First-principles data

α-quartz SiO2(10-10) covered with vicinal silanols at a density of 7.6 nm⁻², band of the Si-O stretch of OH bonded to Si (mixed with the motion of the slab's own bonds; the highest in wavenumber of 3 such; one mode per cell) at the reacting site after the step O-H* + HfCl4 → O-HfCl3* + HCl, cell covering 1.3 square nanometres; DFT-PBEsol (remark: not checked against measurements; the product may have lower forms; rough, from few k-points); infrared intensity per cell, sum of the two in-plane polarizations 370 km/mol
unpassivated Si(100) reconstructed into asymmetric dimers with p(2×2) periodicity, band of the antisymmetric N-C stretch of CH3 bonded to N (mixed with the rock of CH3 bonded to N; the 2nd highest in wavenumber of 3 such; one mode per cell) at the reacting site after the step HfCp(NMe2)3 → Hf(C5H5)(NMe2)2* + NMe2*, cell covering 1.2 square nanometres; rev-vdW-DF2 (remark: not checked against measurements; the product may have lower forms); integrated IR absorption intensity per cell, polarised along the surface normal 9.4 km/mol